First-principles data

interstitial O at the Σ3 (111)[1-10] symmetric tilt grain boundary in diamond-cubic Si (most stable site, charge 0, one solute atom per 1.16 nm²) was studied in r2SCAN meta-GGA, where its shortest O-Si distance from the solute equals 1.61 Å, its Bader charge of the O solute equals -1.73 e and its Voronoi volume of the O solute equals 19.3 Å³.